Computed values

Crystal  Space group  Functional  Result
K2Sn3I8  C2/m  r2SCAN+rVV10  minimum tin–iodine bond distance d_min 3.08 Å; minimum potassium–iodine bond distance d_min 3.48 Å
Rb3TlS3  C2/m  r2SCAN+rVV10  m*_DOS (electrons) 0.40 m₀; effective DOS Nc (T = 300 K) 6.5e+18 cm⁻³; energy difference between the first and second conduction bands 0.65 eV; hole eff. mass 4.3 m₀; mdh* 9.8 m₀; valence band effective density of states Nv at room temperature 7.7e+20 cm⁻³